First-principles data

a-SiO<sub>2</sub> slab with 4.1 surface OH per nm², reaction O-H* + TaCl5 → O-TaCl4* + HCl at a full inhibitor layer of (dimethylamino)trimethylsilane (bound by SiMe3(NMe2) + H* → SiC3H9* + C2H7N; 2.8 per nm²), less one molecule per cell,, 1.45 nm² cell, gas at 10 Pa by transition-state theory on HSE06-D3(BJ)//r2SCAN+rVV10 (remark: not checked against measurements; one patch of a glass that a learned potential made; the slab has a lower form; with estimated vibrations) -> log10(r<sub>net</sub> / s⁻¹) per site at 250 °C, competing reactions neglected 0.2, log10(r<sub>net</sub> / s⁻¹) per site at 400 °C, competing reactions neglected 0.0, log10(r<sub>net</sub> / s⁻¹) per site at 550 °C, competing reactions neglected -0.1